Simulation summary

We ran DFT (PBEsol) on Al-site Zn (Zn_Al) in SiAl2 (No. 139) (1 in 18) and found that its DOS near E_F (about ±0.4 eV) is 0.407 states/eV per atom. When O-site N (N_O) (next to 6 Mg) in Mg5ZnO6 (No. 12) (1 in 12) is calculated with DFT (PBEsol) (remark: doubtful), the cell spin magnetic moment is 1 Bohr magnetons and the maximum spin magnetic moment on a single atom is 0.607 Bohr magnetons. We ran r2SCAN+rVV10 on a neutral Bi interstitial (Bi_i) in BiSb3Se3Te3 (No. 6) (40-atom cell) and found that its computed electronic gap between occupied and empty levels is 0.000 eV. When Ti2VC3(001) surface (No. 71) (9.0 Å film) is calculated with DFT (PBEsol), the DOS near E_F (about ±0.2 eV) is 0.448 states/eV per atom.